Calculated properties

## MnAl5 (P6322)
GGA-PBEsol results
elastic constant C33: 250.3 GPa
elastic constant C44: 81.67 GPa
Poisson's ratio (Hill average): 0.235
longitudinal speed of sound in a polycrystal: 7.781 km/s
transverse speed of sound in a polycrystal: 4.580 km/s
elastic Debye temperature: 624.9 K

## Mg6Ga5N (R-3c, rhombohedral)
GGA-PBEsol results
elastic constant C33: 83.08 GPa
elastic constant C44: 31.38 GPa
Poisson's ratio (Hill average): 0.344

## Zr2NiAsP (P63/mmc)
GGA-PBEsol results
elastic constant C33: 195.5 GPa
elastic constant C44: 112.9 GPa
Poisson's ratio (Hill average): 0.277
longitudinal speed of sound in a polycrystal: 6.260 km/s
transverse speed of sound in a polycrystal: 3.475 km/s
elastic Debye temperature: 454.5 K

## Rb2K4SbBi (P-6m2, hexagonal)
BEEF-vdW results
elastic constant C33: 23.47 GPa
elastic constant C44: 3.09 GPa
Poisson's ratio (Hill average): 0.314

## ScMo2Al4 (I4/mmm, tetragonal)
GGA-PBEsol results
elastic constant C33: 313.4 GPa
elastic constant C44: 78.45 GPa
Poisson's ratio (Hill average): 0.239
longitudinal speed of sound in a polycrystal: 7.269 km/s
transverse speed of sound in a polycrystal: 4.258 km/s
elastic Debye temperature: 554.4 K

## BeNaAgSiSe4 (I-4, tetragonal)
GGA-PBEsol results
elastic constant C33: 44.86 GPa
elastic constant C44: 18.32 GPa
highest zone-centre vibration of the computed cell: 502.8 cm⁻¹
Poisson's ratio (Hill average): 0.387
longitudinal speed of sound in a polycrystal: 3.799 km/s
transverse speed of sound in a polycrystal: 1.629 km/s

## BaMg2AgZn (I4mm, tetragonal)
GGA-PBEsol results
elastic constant C33: 51.03 GPa
elastic constant C44: 19.34 GPa
Poisson's ratio (Hill average): 0.387

## Nb2RhCo (P4/mmm, tetragonal)
GGA-PBEsol results
elastic constant C33: 381.1 GPa
elastic constant C44: 106.0 GPa
Poisson's ratio (Hill average): 0.363
longitudinal speed of sound in a polycrystal: 5.746 km/s
transverse speed of sound in a polycrystal: 2.667 km/s
elastic Debye temperature: 367.1 K